Calculated properties

Q: What does HSE06 give for a phosphorus substitutional on oxygen in corundum (Al2O3) (charge 0, spin 1/2, about C2 symmetry, nucleus: O with 4 Al at 1.81 to 2.12 Å, 2.79 Å from the atom with the most spin, mean of 2 alike)?
A: The principal ¹⁷O hyperfine value (smallest in size) is -4.19 MHz, the principal ¹⁷O hyperfine value (middle in size) is -4.46 MHz, the principal ¹⁷O hyperfine value (largest in size) is -10.0 MHz and the core-polarization part of the isotropic ¹⁷O hyperfine coupling is 1.07 MHz.

Q: What does HSE06 give for an antimony substitutional on zirconium in baddeleyite (ZrO2) (charge 0, spin 1/2, about C1 symmetry, nucleus: O with 1 Sb at 2.01 Å and 2 Zr at 2.07 to 2.17 Å, 2.01 Å from the atom with the most spin) (remark: this charge is never the stable one)?
A: The principal ¹⁷O hyperfine value (smallest in size) is -33.6 MHz, the principal ¹⁷O hyperfine value (middle in size) is -33.7 MHz, the principal ¹⁷O hyperfine value (largest in size) is -71.2 MHz and the core-polarization part of the isotropic ¹⁷O hyperfine coupling is 9.80 MHz.

Task: estimate the HSE06 result for a vacancy of O in HfZrO4 in Pc (polar orthorhombic phase, Hf and Zr in alternate (001) planes, charge -1, spin 1/2, on the O site with 2 Hf and 2 Zr at a mean 2.19 Å, about C1 symmetry, nucleus: O with 2 Hf at 2.04 to 2.12 Å and 1 Zr at 2.15 Å, 4.39 Å from the atom with the most spin).
Answer: principal ¹⁷O hyperfine value (smallest in size) -5.13 MHz, principal ¹⁷O hyperfine value (middle in size) -5.37 MHz, principal ¹⁷O hyperfine value (largest in size) -11.4 MHz and core-polarization part of the isotropic ¹⁷O hyperfine coupling 1.37 MHz

Q: What does HSE06 give for a complex of antisite nitrogen on the oxygen sublattice and an oxygen vacancy defect in sinoite (Si2N2O) (charge +2, spin 1/2, about Cs symmetry, nucleus: O with 2 Si at 1.61 to 1.63 Å, 5.18 Å from the atom with the most spin, mean of 2 alike)?
A: The principal ¹⁷O hyperfine value (smallest in size) is -1.87 MHz, the principal ¹⁷O hyperfine value (middle in size) is -1.92 MHz, the principal ¹⁷O hyperfine value (largest in size) is -3.14 MHz and the core-polarization part of the isotropic ¹⁷O hyperfine coupling is 0.24 MHz.

Task: estimate the HSE06 result for Sn on Si's site in α-quartz SiO2 in P3221 (charge -1, spin 1/2, about C1 symmetry, nucleus: O with 1 Si at 1.58 Å and 1 Sn at 1.98 Å, 1.98 Å from the atom with the most spin) (remark: a lower, rearranged state exists).
Answer: principal ¹⁷O hyperfine value (smallest in size) -39.8 MHz, principal ¹⁷O hyperfine value (middle in size) -40.0 MHz, principal ¹⁷O hyperfine value (largest in size) -58.7 MHz and core-polarization part of the isotropic ¹⁷O hyperfine coupling 4.07 MHz

Task: estimate the HSE06 result for a silver substitutional on zinc in B4 ZnO (charge +1, spin 1, about Cs symmetry, nucleus: O with 4 Zn at 1.95 to 1.98 Å, 5.1 Å from the atom with the most spin, mean of 2 alike).
Answer: principal ¹⁷O hyperfine value (smallest in size) 0.64 MHz, principal ¹⁷O hyperfine value (middle in size) 0.68 MHz, principal ¹⁷O hyperfine value (largest in size) -4.56 MHz and core-polarization part of the isotropic ¹⁷O hyperfine coupling 1.45 MHz

Task: estimate the HSE06 result for a tungsten substitutional on hafnium in m-HfO2 (charge -2, spin 1, about C1 symmetry, nucleus: O with 2 Hf at 2.01 to 2.04 Å and 1 W at 2.05 Å, 2.05 Å from the atom with the most spin) (remark: this charge is never the stable one).
Answer: principal ¹⁷O hyperfine value (smallest in size) -3.70 MHz, principal ¹⁷O hyperfine value (middle in size) 4.51 MHz, principal ¹⁷O hyperfine value (largest in size) -9.99 MHz and core-polarization part of the isotropic ¹⁷O hyperfine coupling 3.73 MHz

Q: What does HSE06 give for a gallium substitutional on titanium in rutile TiO2 in P4_2/mnm (charge +1, spin 1, about Cs symmetry, nucleus: O with 2 Ti at 1.89 to 1.99 Å and 1 Ga at 1.97 Å, 2.77 Å from the atom with the most spin, mean of 2 alike)?
A: The principal ¹⁷O hyperfine value (smallest in size) is -0.06 MHz, the principal ¹⁷O hyperfine value (middle in size) is -3.85 MHz, the principal ¹⁷O hyperfine value (largest in size) is -5.32 MHz and the core-polarization part of the isotropic ¹⁷O hyperfine coupling is 2.22 MHz.

Task: estimate the HSE06 result for a complex of an iron substitutional on gallium and hydrogen at an interstitial site in beta-Ga2O3 in C2/m (charge +1, spin 5/2, on the Ga site with 6 O at a mean 2.00 Å, about Cs symmetry, nucleus: O with 3 Ga at 1.87 to 2.10 Å and 1 Fe at 1.97 Å, 1.97 Å from the atom with the most spin).
Answer: principal ¹⁷O hyperfine value (smallest in size) -7.92 MHz, principal ¹⁷O hyperfine value (middle in size) -8.34 MHz, principal ¹⁷O hyperfine value (largest in size) -18.7 MHz and core-polarization part of the isotropic ¹⁷O hyperfine coupling 3.37 MHz

Task: estimate the HSE06 result for Al on Ga's site next to Zn on Ga's site in InGaZnO4 in P2/m (Ga and Zn ordered in rows, charge 0, spin 1/2, about Cs symmetry, nucleus: O with 1 Al at 1.93 Å and 3 Zn at 1.99 to 2.00 Å, 2.51 Å from the atom with the most spin).
Answer: principal ¹⁷O hyperfine value (smallest in size) 1.19 MHz, principal ¹⁷O hyperfine value (middle in size) 1.33 MHz, principal ¹⁷O hyperfine value (largest in size) -54.2 MHz and core-polarization part of the isotropic ¹⁷O hyperfine coupling 15.7 MHz

Q: What does HSE06 give for a complex of a magnesium substitutional on indium and an oxygen vacancy defect in bixbyite In2O3 in Ia-3 (charge +2, spin 1/2, on the In site with 6 O at a mean 2.19 Å, about C1 symmetry, nucleus: O with 1 Mg at 2.03 Å and 2 In at 2.26 to 2.27 Å, with the most spin)?
A: The principal ¹⁷O hyperfine value (smallest in size) is 42.1 MHz, the principal ¹⁷O hyperfine value (middle in size) is 44.1 MHz, the principal ¹⁷O hyperfine value (largest in size) is -247 MHz and the core-polarization part of the isotropic ¹⁷O hyperfine coupling is 84.2 MHz.

Task: estimate the HSE06 result for a germanium vacancy defect in rutile GeO2 in P4_2/mnm (charge -3, spin 1/2, about C1 symmetry, nucleus: O with 3 Ge at 1.87 to 1.91 Å, 2.65 Å from the atom with the most spin).
Answer: principal ¹⁷O hyperfine value (smallest in size) -0.27 MHz, principal ¹⁷O hyperfine value (middle in size) -0.55 MHz, principal ¹⁷O hyperfine value (largest in size) -12.0 MHz and core-polarization part of the isotropic ¹⁷O hyperfine coupling 2.78 MHz